Calculated properties

crystal	symmetry	system	method	remark	result	expt.
AgAu2Sn	C2/m	at 0.5 GPa	PW91	-	electronic DOS in a window of about ±0.2 eV centered on the Fermi energy 0.272 states/eV per atom; mean Fermi velocity ⟨v_F⟩ 10.47 10⁵ m/s	-
CdMn2PtSb2	Pm	-	PBE	doubtful: it includes the strain energy of another functional's geometry	E_form 0.08 eV/atom	-
CN7Nb8	C2/m	+0.5% uniaxial strain along [100]	optB88-vdW	-	electronic DOS in a window of about ±0.4 eV centered on the Fermi energy 0.285 states/eV per atom	-
Sn2Si4CGe5	P3m1	-	PET-OMat-S (machine-learned potential)	-	minimum optical phonon frequency ω_min at the Γ point (imaginary modes negative) 32.72 cm⁻¹	-
GeNi3Si3Ti	Pm	-	vdW-DF-cx	-	calculated E_g 0.00 eV	-
CSi5	I-4m2	-	PBEsol	-	minimum optical phonon frequency ω_min at the Γ point (imaginary modes negative) 119.0 cm⁻¹	-
BaS2	C2/c	+4.5% shear strain between [100] and [010]	PBE	doubtful	m_e* 0.45 m0	-
LuCu4Al8	I4/mmm	+1% biaxial strain in the (001) plane, other dimensions held	PBE	-	electronic DOS in a window of about ±0.4 eV centered on the Fermi energy 0.282 states/eV per atom; strain energy per atom 2.091 meV/atom; mean in-plane stress (negative in compression) 2.347 GPa	-
Sn2Pb3Ge5	R3m	-	PBEsol	-	density of states at the Fermi energy 0.130 states/eV per atom	-
rhombohedral Sb	-	-	r2SCAN	doubtful	electronic DOS in a window of about ±0.2 eV centered on the Fermi energy 0.056 states/eV per atom	-
BrCu4N	P-43m	-	PBE+U	-	hole conductivity effective mass (directional harmonic mean) 0.916 m0	-
Ca6AuIn	C2/m	-	PET-OMAD-S (machine-learned potential)	-	B_0 24 GPa	-
C40 VSi2	P6222	-	r2SCAN	-	E_form -0.47 eV/atom	formation enthalpy -30 kcal/mol (298 K)
GeTa	F-43m	-	PBEsol	-	electronic DOS in a window of about ±0.2 eV centered on the Fermi energy 0.818 states/eV per atom; mean Fermi velocity ⟨v_F⟩ 3.832 10⁵ m/s	-
B8MnMo	P2/m	-	LDA	-	electronic DOS in a window of about ±0.2 eV centered on the Fermi energy 0.210 states/eV per atom; DOS spin polarization near E_F 23.12 %; max. atomic spin moment m_s 0.520 μB	-
MgSeTeZn	Pmm2	-	LDA	-	E_form -0.69 eV/atom	-